[r²SCAN] Ce1 K2 Li2 O4 (No. 12): formation energy = -2.40 eV per atom
[r²SCAN] Am1 B2 H8 (No. 43): formation energy = -0.35 eV per atom
[r²SCAN] Ag10 Ca1 In2 (No. 69): formation energy = -0.06 eV per atom
[r²SCAN] Cu3 Ge1 S3 Se1 (No. 8): formation energy = -0.40 eV per atom